Within DFT-PBEsol, TiMnCoGa (F-43m) (-2.4% biaxial strain in the (001) plane) is found to have a local orbital moment on the most magnetic species of 0.041 Bohr magnetons, an E_strained − E_unstrained of 13.14 meV per atom and a mean in-plane normal stress in the tension-positive convention of -7.135 GPa.
CrCo4Ga3 (P4/mmm, #123) was studied in DFT (LDA), where its local orbital moment on the most magnetic species equals 0.006 Bohr magnetons, its VRH Poisson's ratio equals 0.351, its aggregate compressional wave velocity V_P equals 5.931 km s⁻¹, its isotropic aggregate V_S equals 2.842 km s⁻¹ and its Debye temperature (elastic) equals 427.6 K.
Within DFT (LDA), VIrCoNi (Pmmm, #47) is found to have a local orbital moment on the most magnetic species of 0.040 Bohr magnetons, a VRH Poisson's ratio of 0.271, an aggregate compressional wave velocity V_P of 6.309 km s⁻¹, an isotropic aggregate V_S of 3.534 km s⁻¹ and a Debye temperature (elastic) of 520.0 K.
TaRhCoPt (Pmmm, #47) (+1% uniaxial strain along [001]) was studied in DFT-PBEsol, where its local orbital moment on the most magnetic species equals 0.001 Bohr magnetons, its E_strained − E_unstrained equals 1.219 meV per atom and its applied uniaxial stress (σ > 0 for tension) equals 2.941 GPa.